DFT results

## ordered Ta0.875Nb0.125 (space group I4/mmm, No. 139), (100) surface, 7.0 Å film
vdW-DF2 results
work function φ: 4.98 eV

## ordered Sn0.4Ge0.6Se0.2Te0.8 (space group Imm2, No. 44), (100) surface, 8.4 Å film
optPBE-vdW results
remark: doubtful: it includes the strain energy of another functional's geometry
surface energy σ: 0.25 J m-2

## AuAlS2 (space group P2/c, No. 13), (010) surface, 10.6 Å film
HSE03 results
calculated minimum direct band gap: 2.235 eV

## Cd2Hg4Se5S (space group P1, No. 1)
PBEsol results
formation enthalpy: -0.34 eV/atom

## MoBrCl3 (space group C2/m, No. 12)
rVV10 results
bulk modulus K: 23 GPa

## ordered Ba0.5Sr0.5AgP (space group P-3m1, No. 164), tellurium atom occupying a phosphorus lattice site, 1 in 8
r2SCAN+rVV10 results
substitutional energy: 0.06 eV

## NbMoCr4 (space group F-43m, No. 216), neutral molybdenum on the chromium site, 24-atom cell
MVS results
density of states within about 0.4 eV of the Fermi energy: 1.240 states/eV per atom

## ordered In1.5Ga1.5S4 (space group Imm2, No. 44), neutral indium vacancy (6-fold site), 28-atom cell, from the pure elements
PET-MAD-S 1.6 (machine-learned potential) results
ΔEf: -0.20 eV

## NbCuAl2 (space group P4/mmm, No. 123), cobalt atom occupying a copper lattice site, 1 in 8
HSE06 results
density of states within about 0.4 eV of the Fermi energy: 0.224 states/eV per atom
spin polarization P close to the Fermi level: -13.64 %
cell spin magnetic moment: 2.732 Bohr magnetons
max. atomic spin moment ms: 2.206 Bohr magnetons

## Sc2S2Te (space group Immm, No. 71), (010) surface, 10.1 Å film
LDA results
remark: doubtful: it includes the strain energy of another functional's geometry
surface energy σ: 0.52 J m-2

## Cs2TaSI5 (space group I4mm), P substituting for S, 1 in 4
BEEF-vdW results
cell spin magnetic moment: 1 Bohr magnetons
max. atomic spin moment ms: 0.200 Bohr magnetons

## RhNi2Te6 (space group P-31m, No. 162), (11-20) surface, 10.1 Å film
PBEsol results
density of states within about 0.2 eV of the Fermi energy: 0.582 states/eV per atom

## YScFe2CGe2 (space group Cm, No. 8)
MACE-MPA-0 (machine-learned potential) results
formation enthalpy: -0.59 eV/atom

## ordered In0.5Ga0.5P0.75As0.25 (space group Cm, No. 8), cadmium atom occupying an indium lattice site (next to 4 P), 1 in 8
vdW-DF results
remark: doubtful: it includes the strain energy of another functional's geometry
substitutional energy: 0.65 eV

## Sc6RuGa2 (space group P-62m), (10-10) surface, 6.6 Å film
HSE06 results
work function φ: 3.43 eV

## NiCu5 (space group Amm2, No. 38), neutral copper on the nickel site, 36-atom cell, Ni-rich
SevenNet-l3i5 (machine-learned potential) results
ΔEf: -0.07 eV